{"formula": "amorphous InGaZnO4 (cooled at 3 K/ps)", "case": "Ga atom (neighbours O at 1.84, 1.84 and 2.02 Å; nearest metal Zn at 2.78 Å; 2.04 Å from the defect) with the most spin in its sphere at an O vacancy (charge +1; the missing O was bonded to 1 In, 1 Ga and 2 Zn; nearest metals Zn at 1.9 Å, Ga at 2.0 Å, In at 2.5 Å, Zn at 2.9 Å and Ga at 3.7 Å)", "xc": "HSE06 on r2SCAN geometries", "remark": "not checked against measurements; a learned potential made the glass; this method's Ga and In couplings were 30 to 70% too small in two measured radicals; the isotropic part lacks core polarization; this form is never the stable one in HSE06", "isotropic hyperfine coupling a_iso of gallium-69 [MHz]": 3172, "principal hyperfine parameter A_ii(⁶⁹Ga), smallest by absolute value [MHz]": 3093, "⁶⁹Ga HFC tensor principal value of intermediate magnitude [MHz]": 3095, "⁶⁹Ga hyperfine coupling A_zz (largest-magnitude principal value) [MHz]": 3327}
{"formula": "amorphous Ga2O3", "case": "Ga atom (neighbours O at 1.87, 1.93, 1.94, 1.95 and 1.96 Å; nearest metal Ga at 2.87 Å; 2.9 Å from the defect) at interstitial H (charge 0; as unbonded H; nearest metals Ga at 2.6 Å, Ga at 2.9 Å, Ga at 2.9 Å, Ga at 2.9 Å and Ga at 3.0 Å)", "xc": "HSE06 on r2SCAN geometries", "remark": "a learned potential made the glass; the structure isn't a minimum in HSE06; this method's Ga and In couplings were 30 to 70% too small in two measured radicals; the isotropic part lacks core polarization; this form is never the stable one in HSE06", "isotropic hyperfine coupling a_iso of gallium-69 [MHz]": -11.7, "principal hyperfine parameter A_ii(⁶⁹Ga), smallest by absolute value [MHz]": -11.2, "⁶⁹Ga HFC tensor principal value of intermediate magnitude [MHz]": -11.9, "⁶⁹Ga hyperfine coupling A_zz (largest-magnitude principal value) [MHz]": -12.1}
{"formula": "non-crystalline Ga-Zn oxide of metal composition Ga:Zn = 5:1", "case": "Ga atom (neighbours O at 1.86, 1.86, 1.88 and 1.89 Å; nearest metal Ga at 2.94 Å; 4.07 Å from the defect) at an O vacancy holding two H (charge +1; as one H on metal and a hydroxyl; the missing O was bonded to 3 Ga; nearest metals Ga at 1.8 Å, Ga at 1.9 Å, Ga at 2.3 Å, Zn at 2.8 Å and Ga at 3.0 Å)", "xc": "r²SCAN", "remark": "not checked against measurements; a learned potential made the glass; this method's Ga and In couplings were 30 to 70% too small in two measured radicals; the isotropic part lacks core polarization; this form is never the stable one in HSE06", "isotropic hyperfine coupling a_iso of gallium-69 [MHz]": 45.1, "principal hyperfine parameter A_ii(⁶⁹Ga), smallest by absolute value [MHz]": 43.9, "⁶⁹Ga HFC tensor principal value of intermediate magnitude [MHz]": 44.3, "⁶⁹Ga hyperfine coupling A_zz (largest-magnitude principal value) [MHz]": 47.1}
{"formula": "non-crystalline In-Ga oxide of metal composition In:Ga = 1:5", "case": "Ga atom (neighbours O at 1.84, 1.86, 1.88 and 1.97 Å; nearest metal Ga at 2.74 Å; 4.12 Å from the defect) at an O vacancy (charge +1; the missing O was bonded to 1 In and 2 Ga; nearest metals Ga at 1.8 Å, In at 2.0 Å, Ga at 2.5 Å, Ga at 3.4 Å and Ga at 3.5 Å)", "xc": "r²SCAN", "remark": "not checked against measurements; a learned potential made the glass; this method's Ga and In couplings were 30 to 70% too small in two measured radicals; the isotropic part lacks core polarization", "isotropic hyperfine coupling a_iso of gallium-69 [MHz]": 174, "principal hyperfine parameter A_ii(⁶⁹Ga), smallest by absolute value [MHz]": 170, "⁶⁹Ga HFC tensor principal value of intermediate magnitude [MHz]": 170, "⁶⁹Ga hyperfine coupling A_zz (largest-magnitude principal value) [MHz]": 181}